| Crystal | Symmetry | Case | Functional | Remark | Result |
|---|---|---|---|---|---|
| interstitial Zr in amorphous Ru₇₀Ta₃₀ | - | relaxed from the largest voids, site-averaged | PBEsol on r²SCAN geometries | not checked against measurements; a learned potential made the glass | heat of solution relative to bulk Zr -0.51 eV; solution energy at the transition state of the lowest-barrier hop (bulk Zr reference) 1.55 eV |
| tetragonal Cu-Al compound CuAl₂ | I4/mcm, tetragonal | C16-type, sheared along [111̄] on the (011) plane, remaining stresses relaxed to zero | r2SCAN | - | ε⊥ (normal to the slip plane) at shear strain γ = 1.4% 0.1 %; ε⊥ (normal to the slip plane) at shear strain γ = 3.5% 0.3 %; ε⊥ (normal to the slip plane) at shear strain γ = 5.2% 0.9 %; ε⊥ (normal to the slip plane) at shear strain γ = 6.1% 1.2 %; ε⊥ (normal to the slip plane) at shear strain γ = 7% 1.5 %; ε⊥ (normal to the slip plane) at shear strain γ = 10.5% 2.3 % |
| interstitial H near the interface of amorphous Al2O3 on amorphous Si3N4 | - | 3.8 Å into the amorphous Si3N4 from interface 2, bonded to 1 N at charge +1, bonded to 1 Si at charge -1 | r2SCAN | one site in one model; not converged with the cell's size; its depth differs with its charge; the same calculation in HSE06 missed its lab check | defect level (+1/-1) above EV of a-Si₃N₄ 1.32 eV |
| orthorhombic Ni₂Si (nickel silicide) | Pnma, orthorhombic | Zr substituting for Si, Δμi ≤ 0 and vacancy E_f ≥ 0 as the only bounds on the rich limits, no limits from other compounds | RPBE on r²SCAN geometries | not checked against measurements | Zr impurity formation energy in the Ni-rich limit, referenced to bulk Zr -0.44 eV; Zr impurity formation energy in the Si-rich limit, referenced to bulk Zr 1.11 eV |
| zinc-blende GaAs | F-43m | C on As's site next to a vacancy of Ga, net spin 2 μB at charge -2 and 1 μB at charge -3 | DD-r²SCAN | the pair isn't bound at some charges; such values missed their lab check | structural relaxation energy of the q = -2 state from the atomic positions of the q = -3 state 0.12 eV; HR factor, q = -2, starting at the q = -3 geometry 10; effective vibrational quantum ħΩ at charge -2 along the generalized coordinate Q between charge states -2 and -3 11 meV; structural relaxation energy of the q = -3 state from the atomic positions of the q = -2 state 0.21 eV; HR factor, q = -3, starting at the q = -2 geometry 14; effective vibrational quantum ħΩ at charge -3 along the generalized coordinate Q between charge states -2 and -3 14 meV |
| the reaction SiH3Cl* → SiH2Cl* + H* on Si-terminated tetragonal WSi2(112) precovered with 8.0 Cl per nm² | - | 1.24 nm² cell | harmonic transition-state theory on r²SCAN+rVV10//rev-vdW-DF2 | the same calculation in rev-vdW-DF2 missed its lab check on clean surfaces' barriers; the layer has a lower arrangement that the search missed; the surface itself rearranges; the layer rearranges into a higher form than its reference, and a lower one may exist; may include a further rebuilding of the surface | log10 of the reactive sticking probability at 300 °C, assuming no blocking by the layer -14.0 |
| low-density amorphous InGaZnO₄ (4.75 g/cm³) | - | Zn atom (bonded to 4 O; 2.57 Å from the defect) at interstitial H (charge -1; as a hydroxyl; nearest metals Zn at 2.6 Å, Zn at 2.7 Å, In at 3.0 Å, Ga at 3.5 Å and In at 3.8 Å) | HSE06 on r²SCAN geometries | such values missed their lab check; a learned potential made the glass; the structure isn't a minimum in HSE06; metals trap two of the electrons, and in HSE06 such forms are almost never as stable as charge +1; includes a lasting rearrangement of the glass; the sign means little, as η is near 1 | ⁶⁷Zn NQCC (C_Q) 22.0 MHz |
| ZnO (zinc oxide) | - | Ag–Na complex (Ag_Zn–Na_Zn), charge -1, spin 1/2, about Cs symmetry, nucleus: Zn with 4 O at 1.92 to 1.97 Å, 3.27 Å from the atom with the most spin, mean of 2 alike | HSE06 | sensitive to the k-mesh; the isotropic part lacks core polarization | zinc-67 hyperfine interaction along the principal axis of weakest coupling -6.37 MHz; intermediate-magnitude principal value of the ⁶⁷Zn hyperfine tensor -6.47 MHz; zinc-67 hyperfine interaction along the principal axis of strongest coupling -8.56 MHz |